Simulation summary

β-WB in Cmcm, at 300 K | r2SCAN (remark: metallic, and in good metals electrons carry most of the heat; the lattice part leaves out scattering by electrons, so may be too high) | κ_e (Wiedemann–Franz, 300 K) 56 W/m·K | lattice thermal conductivity along the a axis within a single 100 nm grain 16 W/m·K | intragranular κ_lat along the b axis (grain size 100 nm) 18 W/m·K | lattice thermal conductivity along the c axis within a single 100 nm grain 20 W/m·K
FeAuO₄ in I4₁md, no. 109, evaluated at temperature T = 600 K | r²SCAN+U | median mean free path Λ of thermal energy carriers 25 nm | v_median of heat-carrying phonons 3.2 km/s | median phonon scattering time for heat-carrying modes 6.5 ps
BaSrAg2As2 in P-3m1 | r²SCAN+rVV10 (remark: may be too low, without LO-TO splitting) | highest lattice vibrational frequency 198 cm⁻¹
δ-GaSe | r2SCAN | NLO coefficient d_powder 0.81 pm/V | maximum second-order NLO coefficient d for co-polarized fundamental and SH waves 0.98 pm/V | Miller's delta 0.004 pm/V
CaAl₂Si₂ in P-3m1, no. 164 | r2SCAN | average linear TEC at T = 1000 K 12.0 ppm/K
Mg₆MnO₈ in Fm-3m, no. 225 | r²SCAN+U | orientation-averaged linear expansion coefficient α(300 K) 9.4 ppm/K | mean coefficient of linear thermal expansion from 300 to 1000 K 11.7 ppm/K | coefficient of thermal expansion at 300 K in the full quasiharmonic approximation 9.8 ppm/K | Gruneisen constant at 300 K 1.36 | (∂P/∂T)_V at 300 K 4.1 MPa/K | volumetric expansion from zero-point vibrations relative to the static lattice 1.10 % of volume
CuMgCoO4 in Imma | HSE06 | electronic dielectric constant 6.12 | index of refraction (n) 2.47 | birefringence Δn 0.229 | normal-incidence reflectance below the band gap 0.180 | electronic polarizability α_e 10.3 Å³ per formula unit
Sc₂(CN₂)₃ in C2/m, no. 12, valence-band holes | r²SCAN + spin-orbit coupling | Seebeck coefficient α for a doping density of 1e+18/cm³ at 600 K 672 uV/K | Seebeck coefficient α for a doping density of 1e+19/cm³ at 600 K 474 uV/K | Seebeck coefficient α for a doping density of 1e+20/cm³ at 600 K 278 uV/K | Seebeck coefficient α for a doping density of 1e+21/cm³ at 600 K 103 uV/K
CsCl-type MgRh in Pm-3m, no. 221 | r2SCAN | phonon cutoff energy 41 meV
Tl₂B₂Se₇ in C2/c, no. 15, evaluated at temperature T = 300 K | r²SCAN+rVV10 | wavenumber below which vibrational modes carry 50% of the heat current 19 cm⁻¹ | wavenumber below which vibrational modes carry 90% of the heat current 102 cm⁻¹
HgC₁₀N₂H₈Br₂ in Cmmm, no. 65 | r²SCAN+rVV10 (remark: has imaginary modes; without LO-TO splitting) | maximum zone-center phonon frequency (no LO-TO splitting) 3202 cm⁻¹
Ba₂SiS₄ in P2₁/m, no. 11, evaluated at temperature T = 600 K | r²SCAN+rVV10 | phonon thermal conductivity along the a axis 0.63 W/m·K | LTC along the b-axis 0.77 W/m·K | c-axis lattice thermal conductivity 0.77 W/m·K